Calculated properties

LDA predicts that HfH₂S₂ (space group C2/m) has an isotropic shear modulus μ (Hill approximation) of 16.72 GPa, a VRH-averaged elastic modulus E of 41.48 GPa and a Poisson's ratio (Hill) of 0.241.
r2SCAN+D3(BJ) predicts that a free-standing 2D crystal of Hf₄PtS₁₀ (space group C2/m) (2 ML) has an average distance from each atom to its closest neighbor of 2.497 angstrom, a vertical height h between the lowest and highest atoms of 8.828 angstrom and an average interlayer spacing of 5.902 angstrom.
r2SCAN+rVV10 gives Fe substituting for Pt in Zr3Pt2AuAl3 (space group P31m) (1 in 6) a N(E) within ~0.4 eV of EF of 0.423 states/eV per atom.
optB86b-vdW gives Y₃NiAl₃Ge₂ (space group P6̄2m) a N(E) within ~0.2 eV of EF of 0.505 states/eV per atom.
r²SCAN predicts that a neutral K monovacancy (site 2 of 2) in RbK₂LaI₆ (space group R3) (30-atom supercell, referenced to the pure elements) has an energy of formation of 4.69 eV.
GGA-PBEsol gives the (11-20) surface of ZnInPS (space group R3m) (4.0 Å film) a γ_surf of 0.45 J m-2.
LDA predicts that the (001) surface of Ti6C2N (space group P42/mnm) (9.2 Å film) (remark: doubtful: it includes the strain energy of another functional's geometry) has a γ_surf of 3.37 J m-2.
DD-RSH-CAM predicts that a neutral As vacancy in Cs2AsTe3 (space group P21/c) (24-atom cell) (remark: doubtful) has a calculated largest gap near EF of 1.010 eV.